Simulation summary

Calculations on the (131) Li2ZnNi2TiO6 surface (space group No. 12) with DFT-r2SCAN yield a surface formation energy of 0.89 J m⁻². Calculations on the (010) CsFe2Te2 surface (space group No. 65) with DFT-r2SCAN yield a surface formation energy of 0.27 J m⁻². With r2SCAN+rVV10, we obtain for the (110) InGaN2 surface (space group No. 122) a surface formation energy of 1.94 J m⁻². Calculations on the (010) LiSrAl2 surface (space group No. 63) with r2SCAN+rVV10 yield a surface formation energy of 0.63 J m⁻².